Calculated properties

## Sr₂P₂S₆ (space group P2₁/c, #14)
AMSET (on r²SCAN's bands) results
mobility of electrons in the photodiode: 5.4 cm²/(V s)
mobility of holes in the photodiode: 2.5 cm²/(V s)